Computed values

ScMnBr5 (C2/c) by DFT-PBEsol → mean distance from the Br site to its 2 nearest neighbours 2.565 Å